Compound & Case & Method & Remark & Result \\
\hline
4H-SiC & Na on the C site, 4H, C(h) site, q = +3, Na off-site in an interstitial-vacancy-like geometry, no phonon-carrier scattering, isotropic average & HSE06 (partly with r²SCAN force constants) + T-matrix and Boltzmann transport & the same calculation in r2SCAN missed its lab check on dopants that give free carriers; the defect's scattering is probably a little low; rough, as it's largely extrapolated to long waves; from a small supercell, whose images affect the defect strongly & kL (300 K, defect conc. 1e21 cm⁻³) 44.3 W/(m·K) \\
one-layer-thick CuInP2S6 sheet with a CuInP2S6-type crystal structure & relaxed from a polar start, dipole pointing up & DFT (LDA) & not checked against measurements; another form is lower than the polar one & unit cell length a 5.986 Å; thickness between the outermost atomic planes 3.32 Å; out-of-plane polarization P_2D (positive upward) 3.520 pC/m; electrostatic potential step ΔV (upper minus lower vacuum) 0.397 V \\
amorphous In-Zn oxide (In:Zn = 1:2) & In atom (bonded to 6 O; 3.76 Å from the defect) at an O vacancy holding one H (charge -1; as H on metal; the missing O was bonded to 4 In; nearest metals In at 1.9 Å, In at 2.2 Å, In at 2.3 Å, In at 2.7 Å and Zn at 2.9 Å) & DFT-r2SCAN & such values missed their lab check, which had only other elements; a learned potential made the glass; it may ionize in a larger cell; metals trap two of the electrons, and in HSE06 such forms are almost never as stable as charge +1 & ¹¹⁵In NQCC (C_Q) 335 MHz; EFG tensor asymmetry 0.45 \\
gaseous HfHF⁺ & doublet, cation of: fluorohydridohafnium & ωB97X-D3(BJ) & - & E_ZPE 0.195 eV \\